First-principles data

Q: What does transition-state theory on r2SCAN+rVV10 give for the reaction Mo(CO)6 → Mo(CO)5* + CO at a full inhibitor layer of CF3COOH (bound by CF3COOH + NH2* → C2O2F3* + NH3; 3.4 per nm²) on amorphous Si3N4 with 4.3 NH2 and 4.3 NH per nm² (1.16 nm² cell, gas at 10 Pa) (remark: not checked against measurements; from a constrained structure, not a true saddle; its edge-sharing tetrahedra may be unusually reactive; one patch of a glass that a learned potential made; the slab has a lower form; with estimated vibrations)?
A: The log10 of the forward prefactor in s⁻¹ at 250 °C, with the adsorbed state as the initial state is 12.2 and the log10 of the surface reaction rate constant relative to the adsorbed state, k in s⁻¹, T = 250 °C is -6.0.

Q: What does transition-state theory on r2SCAN+rVV10 give for the reaction O-H* + Ru(tmm)(CO)3 → O-Ru(CO)3(tmm·H)* (Ru(tmm)(CO)3 = tricarbonyl(trimethylenemethane)ruthenium) at a full inhibitor layer of HCOOH (bound by HCOOH + OH* → CHO2* + H2O; 1.4 per nm²), less one molecule per cell, on methylated a-SiO2 slab modeling SiOCH, bearing 2.8 Si-CH3 groups and 1.4 OH groups per nm² (at a gas pressure of 10 Pa, in a 1.45 nm² simulation cell) (remark: not checked against measurements; one patch of a glass that a learned potential made; the slab may have a lower form; with estimated vibrations)?
A: The log10 of the forward prefactor in s⁻¹ at 250 °C, with the adsorbed state as the initial state is 13.1 and the log10 of the surface reaction rate constant relative to the adsorbed state, k in s⁻¹, T = 250 °C is -11.7.

Task: estimate the transition-state theory on r2SCAN+rVV10 result for the reaction Hf(NMe2)4 → Hf(NMe2)3* + NMe2* (Hf(NMe2)4 = tetrakis(dimethylamido)hafnium) at a full inhibitor layer of ethanol (bound by EtOH → C2H5O* + ½ H2; 6.7 per nm²) on bare tungsten(110) (at a gas pressure of 10 Pa, in a 1.48 nm² simulation cell) (remark: not checked against measurements; a higher saddle may lie on the way; the inhibitors move aside, over an unknown barrier; with estimated vibrations).
Answer: log10 of the forward prefactor in s⁻¹ at 250 °C, with the adsorbed state as the initial state 8.2 and log10 of the surface reaction rate constant relative to the adsorbed state, k in s⁻¹, T = 250 °C -28.3

Q: What does transition-state theory on r2SCAN+rVV10 give for the reaction AlMe3 → AlMe2* + Me* (AlMe3 = trimethylaluminium) at a full inhibitor layer of bis(dimethylamino)dimethylsilane (bound by SiMe2(NMe2)2 → SiC6H17N2* + ½ H2; 1.9 per nm²) on bare ruthenium(0001) (at a gas pressure of 10 Pa, in a 1.57 nm² simulation cell) (remark: not checked against measurements; from a constrained structure, not a true saddle; the inhibitors move aside, over an unknown barrier; the top may be a constrained point on the way into the layer; with estimated vibrations)?
A: The log10 of the forward prefactor in s⁻¹ at 250 °C, with the adsorbed state as the initial state is 13.1 and the log10 of the surface reaction rate constant relative to the adsorbed state, k in s⁻¹, T = 250 °C is 4.4.